crystal; space group; system; theory; result
ordered MgS0.25Te0.75; Pmn21, no. 31; -; r2SCANh; "computed widest DOS gap near the Fermi level EF 3.560 eV; computed gap between the highest occupied and lowest unoccupied levels 3.560 eV"
PdWP2; P63/mmc, no. 194; As substitutional on P, 1 out of 16; PBEsol; DOS near EF (about ±0.4 eV) 0.301 states/eV per atom